Calculated properties

We ran r²SCAN on B2AsP (#115) and found that its transverse sound velocity vt of the polycrystalline aggregate is 6.069 km s⁻¹ and its Debye temperature ΘD from the average sound velocity is 850.0 K.

When FeRuZn6 (#63) (applied [010]–[001] shear of +1.5%) is calculated with HSE06, the net magnetization is 0.00 μ_B/atom.

We ran r²SCAN on HfTa3V4 (#65) and found that its mass density is 11.83 g cm⁻³, its avg. NN distance rNN is 2.713 angstrom, its cell length a is 6.366 angstrom, its unit-cell parameter b is 12.76 angstrom, its lattice parameter c is 3.197 angstrom and its ⟨d⟩ from the V site to its 14 NNs is 2.947 angstrom.

When MnFeCoNi (I-4m2) (at 12 GPa) is calculated with LDA (remark: doubtful), the V/N is 9.5 Å³ per atom.